First-principles data

MnNiSb2S6 in C2 by rev-vdW-DF2 => total magnetic moment per atom 0.25 μ_B/atom
ordered Sc0.5In0.5N in P3m1 by DFT-LDA => average electron effective mass 0.21 m₀
MgZnSiO4 in C2/m, -3% uniaxial strain along [010], other dimensions held by GGA-PBE => elastic strain energy 5.820 meV/atom, uniaxial stress σ (positive in tension) -5.597 GPa
Ta2Nb2CN3 in I4/mmm by DFT-LDA (remark: doubtful: it includes the strain energy of another functional's geometry) => formation energy from the elements -1.13 eV atom⁻¹